Simulation summary

Within r²SCAN, U2Ir2Sn (P4/mbm) is found to have a N(E) within ~0.2 eV of E_F of 1.268 states/eV per atom, a spin polarization near the Fermi level of 54.65 % and a maximum local spin moment of 1.786 μB.

a (1 0 1)-oriented Hf2PdH2 surface (I4/mmm) (12.2 Å film) was studied in HSE, where its N(E) within ~0.2 eV of E_F equals 0.424 states/eV per atom.